DFT results

Q: What does HSE06 give for substitutional chromium on the boron site (Cr_B) in cubic boron nitride (charge +1, spin 1, about Td symmetry, nucleus: N with 3 B at 1.56 Å and 1 Cr at 1.77 Å, 1.77 Å from the atom with the most spin, mean of 4 alike)?
A: The isotropic part of the nitrogen-14 hyperfine tensor is -4.36 MHz, the axial part b of the ¹⁴N hyperfine interaction (A∥ = a_iso + 2b) is -1.14 MHz, the quadrupolar coupling constant C_Q for nitrogen-14 is -0.53 MHz, the EFG asymmetry parameter η is 0.00, the integrated spin magnetization in the atom's Voronoi volume is -0.019 electrons and the net s-electron spin within the atom's projector augmented-wave sphere is -0.004 electrons.

Task: estimate the r²SCAN on HSE06 geometries result for a tin–vacancy defect pair (Sn_Ga–V_Ga) in wurtzite gallium(III) nitride (charge 0, spin 1, about Cs symmetry, nucleus: N with 3 Ga at 1.87 to 1.88 Å, 3.51 Å from the atom with the most spin) (remark: in a test radical the isotropic part was over 25% off the all-electron value).
Answer: isotropic part of the nitrogen-14 hyperfine tensor 5.86 MHz and axial part b of the ¹⁴N hyperfine interaction (A∥ = a_iso + 2b) 2.23 MHz

Q: What does HSE06 give for Ge on Al's site next to N on O's site in alpha-Al2O3 (space group R-3c) (charge +1, spin 1/2, about C1 symmetry, nucleus: N with 1 Ge at 1.85 Å and 3 Al at 1.92 to 2.10 Å, part of the defect and with the most spin)?
A: The isotropic part of the nitrogen-14 hyperfine tensor is 22.7 MHz, the axial part b of the ¹⁴N hyperfine interaction (A∥ = a_iso + 2b) is 38.8 MHz, the quadrupolar coupling constant C_Q for nitrogen-14 is 5.35 MHz, the EFG asymmetry parameter η is 0.60, the integrated spin magnetization in the atom's Voronoi volume is 0.814 electrons and the net s-electron spin within the atom's projector augmented-wave sphere is 0.019 electrons.

Q: What does PBEsol on HSE06 geometries give for a boron–silicon defect pair (B_Si–Si_N) in beta-trisilicon tetranitride (charge +1, spin 1/2, on the N site with 3 Si at a mean 1.73 Å, about C1 symmetry, nucleus: N with 1 B at 1.55 Å and 2 Si at 1.74 to 1.75 Å, 2.54 Å from the atom with the most spin)?
A: The isotropic part of the nitrogen-14 hyperfine tensor is 17.2 MHz, the axial part b of the ¹⁴N hyperfine interaction (A∥ = a_iso + 2b) is 5.82 MHz, the quadrupolar coupling constant C_Q for nitrogen-14 is -1.82 MHz and the integrated spin magnetization in the atom's Voronoi volume is 0.116 electrons.

Task: estimate the r²SCAN on HSE06 geometries result for a zirconium–vacancy defect pair (Zr_Al–V_N) in w-aluminium nitride (charge 0, spin 1, about Cs symmetry, nucleus: N with 4 Al at 1.87 to 1.91 Å, 3.56 Å from the atom with the most spin, mean of 2 alike) (remark: in a test radical the isotropic part was over 25% off the all-electron value).
Answer: isotropic part of the nitrogen-14 hyperfine tensor 10.0 MHz and axial part b of the ¹⁴N hyperfine interaction (A∥ = a_iso + 2b) 1.46 MHz